First-principles data

formula & symmetry & functional & remark & formation energy E$_f$ of the most favorable swap defect between two different elements [eV] \\
\hline
LiCu$_3$TiTe$_4$ & P$\bar{4}$3m & DFT-r2SCAN & - & 0.58 \\
cubic CaAuBi & - & r²SCAN+rVV10 & another defect is cheaper & 3.64 \\
UFeGa & Amm2 & DFT-r2SCAN & - & 0.60 \\
CdAl2Se4 & Fd-3m & DFT-r2SCAN & - & 0.50 \\